W2CoRu5 (space group I4/mmm) / HISS / DOS near E_F (about ±0.4 eV) 0.575 states/eV per atom / maximum zone-centre phonon frequency ω_max of the modelled cell 285.2 cm-1